| Crystal | Space group | System | Method | Remark | Closest fluorine–tantalum distance, charge state +5 [Å] | Closest fluorine–tantalum distance, charge state +4 [Å] | Closest fluorine–tantalum distance, charge state +1 [Å] |
|---|---|---|---|---|---|---|---|
| Aurivillius-phase SrBi2Ta2O9 | Cmc2_1 | F_{i} defect | DD-RSH-CAM | the guest may have taken a host atom's site; this charge state isn't settled | 1.98 | 1.96 | 2.15 |